Calculated properties

[harmonic transition-state theory on optB88-vdW//rev-vdW-DF2] CH3* → CH2* + H* on NiSi(111), Ni/Si termination, 5.2 CH3 per nm² precoverage, 1.16 nm² cell (remark: the same calculation in rev-vdW-DF2 missed its lab check on clean surfaces' barriers; the layer rearranges into a higher form than its reference, and a lower one may exist): common logarithm of the rate constant of the back reaction in s⁻¹ per site, at 300 °C and unit coverages = 9.6
[harmonic transition-state theory on RPBE//rev-vdW-DF2] reaction Ti(N(CH3)2)3(Cp)* → Ti(N(CH3)2)3* + (Cp)* on Si/Ti-terminated C54-TiSi2(131) (axes a < b < c): common logarithm of the rate constant of the back reaction in s⁻¹ per site, at 300 °C and unit coverages = -10.7, log10 of the reactive sticking coefficient at 300 °C = -11.7
[harmonic transition-state theory on rev-vdW-DF2] Co/Si-terminated CoSi2(110): SiI2OC(CH3)(CHC(CH3)(O))* -> acac* + SiI2*, acac: acetylacetonate (remark: this method missed its lab check on barriers; an adsorbate has partly split): common logarithm of the rate constant of the back reaction in s⁻¹ per site, at 300 °C and unit coverages = 8.7
[harmonic transition-state theory on r²SCAN+rVV10//rev-vdW-DF2] reaction Ru(PhEt)(chd)* + O* → Ru(cyclo[C(CHCH3)CHCHCHCHCH])(chd)* + OH* on Ru(0001), PhEt: ethylbenzene, chd: 1,3-cyclohexadiene (remark: the same calculation in rev-vdW-DF2 missed its lab check on barriers; an adsorbate's ring lies on the surface, and has nearly left its metal): common logarithm of the rate constant of the back reaction in s⁻¹ per site, at 300 °C and unit coverages = -18.0
[harmonic transition-state theory on RPBE//rev-vdW-DF2] decomposition of HI* to H* and I* on the (10-12) surface of TaSi2, Si-terminated and precovered with 7.9 Si per nm², 1.53 nm² cell (remark: the surface itself rearranges): common logarithm of the rate constant of the back reaction in s⁻¹ per site, at 300 °C and unit coverages = 3.1
[harmonic transition-state theory on RPBE//rev-vdW-DF2] reaction Rh(Cp)* + O* → Rh(cyclo[CCHCHCHCH])* + OH* on Rh(111) (remark: an adsorbate's ring lies on the surface, and has nearly left its metal): common logarithm of the rate constant of the back reaction in s⁻¹ per site, at 300 °C and unit coverages = 6.1
[harmonic transition-state theory on optB88-vdW//rev-vdW-DF2] *AlH2 + *NiCl2 → *AlH2Cl + *NiCl on Al-terminated NiAl(100) (remark: the same calculation in rev-vdW-DF2 missed its lab check on barriers; a lower minimum than the products' lies just after the saddle): common logarithm of the rate constant of the back reaction in s⁻¹ per site, at 300 °C and unit coverages = 8.3
[harmonic transition-state theory on r²SCAN+rVV10//rev-vdW-DF2] the reaction SiH4* → SiH3* + H* on Si-terminated MnP-type RhSi(011) (axes b < a < c) precovered with 4.4 PF3 per nm², 1.58 nm² cell (remark: the same calculation in rev-vdW-DF2 missed its lab check on clean surfaces' barriers; no saddle was found on the path): common logarithm of the rate constant of the back reaction in s⁻¹ per site, at 300 °C and unit coverages = 8.2
[harmonic transition-state theory on RPBE//rev-vdW-DF2] the reaction Si2H6* → 2 SiH3* on Co/Si-terminated CoSi(100) precovered with 0.6 iPr-dad per nm², 1.56 nm² cell, iPr-dad: 1,4-diisopropyl-1,4-diazabutadiene: common logarithm of the rate constant of the back reaction in s⁻¹ per site, at 300 °C and unit coverages = 5.3, log₁₀ of the reaction probability per gas-surface collision at 300 °C, without blocking by the layer = 0.0
[harmonic transition-state theory on r²SCAN+rVV10//rev-vdW-DF2] reaction Ir(MeCp)(cod)* + O* → Ir(cyclo[C(CH2)CHCHCHCH])(cod)* + OH* on Ir(100), cod: 1,5-cyclooctadiene (remark: the same calculation in rev-vdW-DF2 missed its lab check on barriers; an adsorbate's ring lies on the surface, and has nearly left its metal): common logarithm of the rate constant of the back reaction in s⁻¹ per site, at 300 °C and unit coverages = -24.8
[harmonic transition-state theory on RPBE//rev-vdW-DF2] reaction Mo(NH3)Cp2* → MoCp2* + NH3* on Mo/N-terminated β-Mo2N(001) (remark: an adsorbate's ring lies on the surface, and has nearly left its metal; the program warned about an electronic state; the barrier may be far too high, as the path may not begin at the reactant's lowest pose): common logarithm of the rate constant of the back reaction in s⁻¹ per site, at 300 °C and unit coverages = -0.2
[harmonic transition-state theory on optB88-vdW//rev-vdW-DF2] the reaction SiH3CH3* → SiH2CH3* + H* on Si-terminated Mo3Si(110) precovered with 11.1 C per nm², 1.35 nm² cell (remark: the same calculation in rev-vdW-DF2 missed its lab check on clean surfaces' barriers; the surface itself rearranges; the layer rearranges into a lower form than its reference; the layer has a lower arrangement that the search missed; counts from the reactant's rearranged layer; may include a further rebuilding of the surface): common logarithm of the rate constant of the back reaction in s⁻¹ per site, at 300 °C and unit coverages = 1.5